Calculated properties

Formula & Case & Theory & Remark & κ$_L$ at 300 K with 1 × 10¹⁷ defects/cm³ [W/mK] & k$_L$ (300 K, defect conc. 1e18 cm⁻³) [W/mK] & Phonon thermal conductivity at 300 K and a defect density of 1 × 10¹⁹ cm⁻³ [W/mK] & Lattice thermal conductivity at 300 K for a defect concentration of 1 × 10²⁰ cm⁻³ [W/mK] \\
\hline
4H-silicon carbide & C-site Co, polytype 4H, site C(k), defect charge -1, Co relaxed off-site (akin to interstitial + adjacent vacancy), scattering by free carriers excluded, direction-averaged & HSE06 (partly with r2SCAN force constants) + T-matrix and Boltzmann transport & the same calculation in r2SCAN missed its lab check on dopants that give free carriers; the defect's scattering is probably a little low; from a small supercell, whose images affect the defect strongly & 468 & 441 & 324 & 154 \\